Computed values

Q: What does ωB97M(2) with measured sublimation enthalpies give for the reaction Ir(C2H4)2Cp(g) + 11/8 O2(g) → Ir(s) + 3/4 CpH(g) + 2 C2H4(g) + 5/4 CO2(g) + 1/4 H2O(g) (remark: the same calculation in ωB97M-V missed its lab check)?
A: The 298 K reaction enthalpy is -5.08 eV.

Task: estimate the ωB97M-V with measured sublimation enthalpies result for the reaction Ni(iPr-dad)2(g) + 1/2 CH3OH(g) + 12 O2(g) → Ni(s) + 12 CO2(g) + 4 HCN(g) + 1/2 CO(g) + 15 H2(g) (iPr-dad: 1,4-diisopropyl-1,4-diazabutadiene) (remark: this method missed its lab check).
Answer: 298 K reaction enthalpy -41.40 eV